{"compound": "amorphous InGaZnO4 of low density (5.24 g/cm³)", "system": "O atom (bonded to 3 In and 1 Ga; 2.37 Å from the defect) at an O vacancy (charge +2; the missing O was bonded to 2 In and 1 Ga; nearest metals In at 2.4 Å, Ga at 2.5 Å, In at 2.6 Å, Ga at 3.2 Å and In at 3.4 Å)", "method": "LAK on r2SCAN geometries", "remark": "such values missed their lab check; a learned potential made the glass", "electric quadrupole coupling constant C_Q of the O-17 nucleus [MHz]": 0.79}
{"compound": "4H-SiC(0001) with single-bilayer steps and hydrogen passivation everywhere but the reaction site", "system": "reaction SiH3* + H* → SiH2* + H2(g) (elimination from an adsorbed fragment; the group's H leaves with the other site's H, and its Si atom bonds to that site) at an atom of a step's edge and the lower terrace's nearest (C-SiH3 and Si-H), cell cross-section 2.62 nm² parallel to the surface", "method": "transition-state theory on HSE06-D3(BJ)//r2SCAN+rVV10", "remark": "not checked against measurements; a lower path may exist", "common logarithm of the rate constant in s⁻¹ for going from the path's initial state over the barrier at 1100 °C": 2.5, "common logarithm of the rate constant in s⁻¹ for going from the path's initial state over the barrier at 1350 °C": 4.1, "common logarithm of the rate constant in s⁻¹ for going from the path's initial state over the barrier at 1600 °C": 5.3}
{"compound": "α-Si3N4", "system": "Se at the N position, substitutional on Wyckoff letter c (multiplicity 6), silicon coordination number 3, mean neighbour distance 1.73 Å", "method": "r2SCAN with HSE06 band edges", "remark": "a charge may not be stable; the host's gap may be too narrow; this method missed its lab check", "trap level Et − Ev (−/2−) [eV]": 4.96, "trap depth Ec − Et (−/2−) [eV]": 1.17}
{"compound": "a-SiOCN (11 at.% H, Si40O40N18C10H14 supercell)", "system": "reaction Si-N + H2 → Si-H + H-N of one molecule with one Si-N bond, at one 1.74 Å bond picked for a low transition state, with the attacked Si bonded to 1 O, 1 N and 2 C, and the leaving N to 1 H and 2 Si at angles of 113° and 121° to the bond", "method": "r2SCAN on r2SCAN+rVV10 geometries", "remark": "the same calculation in r2SCAN+rVV10 missed its lab check on reaction energies; the glass is a bond-switching model", "net reaction energy E_rxn (reference: molecule in vacuum and empty glass matrix, negative values favorable) [eV]": 0.85}
{"compound": "wurtzite-structure AlN containing 4.17 at.% lithium and 4.17 at.% vanadium relative to total cations", "system": "unstressed, disorder represented by a single Al44Li2V2N48 quasirandom cell", "method": "hybrid DFT (HSE06)", "ε11^S (static, ⊥ c)": 8.50, "ε33^S (static)": 10.54}
{"compound": "layered hexagonal GaN co-doped with 12.5 cat% Li and 12.5 cat% Nb, held flat", "system": "unstressed, disorder represented by a single Ga36Li6Nb6N48 quasirandom cell", "method": "DFT (r2SCAN)", "remark": "not checked against measurements", "a lattice parameter [Å]": 3.351, "unit-cell parameter c [Å]": 4.685}
{"compound": "gaseous YH", "system": "name: yttrium monohydride", "method": "ωB97M-V//ωB97X-D3(BJ)", "Y 5s AO contribution to the ionized MO (vertical ionization) [%]": 76, "Y 4d AO contribution to the ionized MO (vertical ionization) [%]": 13, "hole-orbital weight outside the occupied free-atom shells (vertical ionization) [%]": 8, "RMS radius of the vertically ionized orbital [Å]": 2.1}
{"compound": "4H-SiC (P63mc) doped with aluminum to 1.3×10²¹ cm⁻³ (2.78% of the carbon sites)", "system": "r2SCAN cell dimensions of the dopant-free crystal, periodic neutral dopants, k site 4-fold coordinated by Si, local point group 3m, spin-orbit effects excluded", "method": "DFT (r2SCAN)", "remark": "not checked against measurements; another form is close in energy, and other methods may prefer it", "Al-projected weight of the conduction-band edge [%]": 1.7, "difference in conduction band edge energy between spin channels (minority minus majority) [eV]": 0.029}
{"compound": "bare Ru(0001)", "system": "reaction [C6H15O3Si]* + HfCp(NMe2)3 → NMe2* + [C6H15O3Si]Hf(C5H5)(NMe2)2* (HfCp(NMe2)3 = (cyclopentadienyl)tris(dimethylamido)hafnium) at a full inhibitor layer of trimethoxy(propyl)silane (bound by Si(nPr)(OMe)3 → SiC6H15O3* + ½ H2; 1.9 per nm²), 1.57 nm² cell, gas at 10 Pa", "method": "transition-state theory on rev-vdW-DF2//r2SCAN+rVV10", "remark": "not checked against measurements; an unconfirmed saddle; the product can fall back, so it assumes a further step that takes 1 s; with estimated vibrations", "log₁₀ of the net reaction rate per surface site (s⁻¹) at 150 °C, side reactions ignored": -29.6, "log₁₀ of the net reaction rate per surface site (s⁻¹) at 250 °C, side reactions ignored": -26.4, "log₁₀ of the net reaction rate per surface site (s⁻¹) at 350 °C, side reactions ignored": -25.4}
{"compound": "La4As3 (lanthanum arsenide)", "space_group": "I-43d", "system": "DFT-r2SCAN optimised crystal structure", "method": "DFT-PBEsol", "remark": "without dispersion, so weakly bound layers or chains may lie too far apart", "ρλ at constant λ [×10⁻¹⁶ Ω m²]": 23.2}
{"compound": "SiCl2CH3 adsorbed on Si-terminated tetragonal WSi2(112)", "method": "rev-vdW-DF2", "remark": "this method missed its lab check; some starts fell apart, so it may be short-lived", "formation energy w.r.t. CH4(g) + SiH4(g) + HCl(g) + H2(g) [eV]": -2.62}
{"compound": "amorphous oxide with a metal composition of In:Ga:Zn = 1:1:2", "system": "O atom (bonded to 2 Ga and 1 Zn; 2.95 Å from the defect) at an O vacancy (charge +2; the missing O was bonded to 1 Ga and 2 Zn; nearest metals Zn at 2.4 Å, Zn at 2.5 Å, Ga at 3.0 Å, Zn at 3.6 Å and Zn at 3.6 Å)", "method": "HSE06 on r2SCAN geometries", "remark": "such values missed their lab check; a learned potential made the glass", "electric quadrupole coupling constant C_Q of the O-17 nucleus [MHz]": 4.18}